Computed values

silicon vacancy close to the interface between a SiO$_2$ overlayer and 4H-SiC(1$\bar{1}$00), 4H-SiC side of interface 1, depth 5.5 Å, site with 4 C neighbors / HISS (remark: one site in one model; one charge is only metastable; the same calculation in HSE06 missed its lab check) / Fermi level above the 4H-SiC VBM at which charge states -3 and -4 have equal formation energy 3.86 eV